InGaZnO4 quenched into the amorphous state at 270 K ps⁻¹, O atom (bonded to 4 Zn; 2.87 Å from the defect) at an O vacancy holding one H (charge -1; as H on metal; the missing O was bonded to 2 In and 2 Zn; nearest metals Zn at 1.9 Å, In at 2.0 Å, In at 2.5 Å, Zn at 2.8 Å and In at 3.5 Å)
functional: LAK on r2SCAN geometries
remark: such values missed their lab check; a learned potential made the glass; metals trap two of the electrons, and in HSE06 such forms are almost never as stable as charge +1; includes a lasting rearrangement of the glass
C_Q (e²qQ/h) of ¹⁷O: 0.48 MHz